Simulation summary

Compound & Symmetry & Functional & Shortest center-to-vertex distance in the Si coordination polyhedron [Å] & Maximum distance from Si to its first-shell neighbors [Å] \\
\hline
Sc$_5$SiSe$_4$S & C2/m & r2SCAN meta-GGA & 2.645 & 2.725 \\